In2F3 (space group C2/m, No. 12) / DD-r²SCANH / calculated band gap 2.7 eV